Calculated properties

## InFI2···HI precursor complex on the gas-phase protolysis pathway to InI3 + HF, spin multiplicity 1
ωB97X-D3(BJ) results
H-F distance (bond that the reaction forms): 2.48 Å
H-F Mayer bond order (bond that the reaction forms): 0.00